Compound & Symmetry & System & Functional & Result \\
\hline
tetragonal Al3V (vanadium trialuminide) & I4/mmm & randomly distributed V vacancies, DO22 structure, 6.2 defects/100 lattice sites = 25% of V positions & DFT-PBEsol & typical V–V nearest-neighbor distance 3.73 Å; typical separation of V from its nearest Al neighbour 2.64 Å; typical Al–Al nearest-neighbor distance 2.63 Å \\
hexagonal VSi2 (vanadium disilicide) & P6222 & randomly distributed substitutional Si on V sites, c = 3.2/100 per lattice site, or 10% relative to V sites only & DFT-PBEsol & typical V–V nearest-neighbor distance 3.08 Å; typical separation of V from its nearest Si neighbour 2.48 Å; typical Si–Si nearest-neighbor distance 2.46 Å \\